Formula & Symmetry & System & Method & Remark & Substitution energy [eV] \\
\hline
ZrHf$_{2}$CN$_{2}$ & P3m1 & Ti substitutional on Hf (Ti$_{\mathrm{Hf}}$) (next to 3 C and 3 N), 1 in 8 & r2SCAN+SOC & doubtful: it includes the strain energy of another functional's geometry & 0.27 \\
copper gallium aluminum oxide Cu$_{2}$GaAlO$_{4}$ & P$\bar{3}$m1 & Cd substitutional on Ga (Cd$_{\mathrm{Ga}}$), 1 in 4 & DFT-r2SCAN & doubtful: it includes the strain energy of another functional's geometry & 4.10 \\
barium zirconium tin oxide Ba$_{3}$ZrSn$_{2}$O$_{9}$ & P4/mmm & H substitutional on O (H$_{\mathrm{O}}$) (site 1 of 4), 1 in 18 & MACE-MPA-0 (machine-learned potential) & - & 3.41 \\
tantalum niobium oxide TaNbO$_{5}$ & P2/m & W substitutional on Nb (W$_{\mathrm{Nb}}$), 1 in 4 & DFT (LDA) & doubtful: it includes the strain energy of another functional's geometry & 2.15 \\
zirconium tantalum niobium nitride Zr$_{2}$TaNbN$_{4}$ & Pmm2 & Hf substitutional on Nb (Hf$_{\mathrm{Nb}}$), 1 in 4 & DFT-PBEsol & doubtful: two programs disagree under PBEsol & -1.12 \\
Ge$_{3}$N$_{4}$ & I$\bar{4}$3d & C substitutional on N (C$_{\mathrm{N}}$), 1 in 16 & PBE+D3(BJ) & doubtful: it includes the strain energy of another functional's geometry & 2.17 \\
Mg4ZnO5 & R-3m & Au substituting for Zn, 1 in 4 & optB88-vdW & doubtful: it includes the strain energy of another functional's geometry & 5.12 \\
Ti$_{2}$CN & R$\bar{3}$m & O substitutional on C (O$_{\mathrm{C}}$), 1 in 7 & SevenNet-l3i5 (machine-learned potential) & - & -3.50 \\
strontium ruthenium oxide SrRuO$_{3}$ & Imma & N substitutional on O (N$_{\mathrm{O}}$) (5-fold site), 1 in 18 & SevenNet-l3i5 (machine-learned potential) & - & 2.90 \\
Ga2TeSe & P-6m2 & P substituting for Te, 1 in 8 & SevenNet-0+D3(BJ) (machine-learned potential) & - & 0.47 \\
ZnN$_{2}$O$_{6}$ & Pa$\bar{3}$ & Ga substitutional on Zn (Ga$_{\mathrm{Zn}}$), 1 in 4 & MACE-MPA-0+D3(BJ) (machine-learned potential) & - & -0.10 \\
Si4Ge3Sn & P3m1 & Sb substituting for Si (next to 4 Si), 1 in 16 & revPBE & doubtful: it includes the strain energy of another functional's geometry & 0.61 \\